Calculated properties

InGa2As3 (space group P3m1) was studied in r²SCAN, where its unit cell dimension a equals 4.110 angstrom, its c-axis lattice parameter equals 10.11 angstrom, its ρ equals 5.379 g/cm^3 and its mean nearest-neighbour (NN) spacing equals 2.480 angstrom. InGaAl2O6 (space group Cm) was studied in GGA-PBEsol (remark: doubtful: it includes the strain energy of another functional's geometry), where its E_form equals -2.33 eV per atom. A two-dimensional structure of BiSbI6 (biaxial strain ε_∥ = +0.8%) was studied in HSE, where its electron affinity (EA) equals 3.77 eV. InCuO (space group Cmme) was studied in rSCAN, where its density of states within about 0.4 eV of the Fermi energy equals 0.127 states/eV per atom.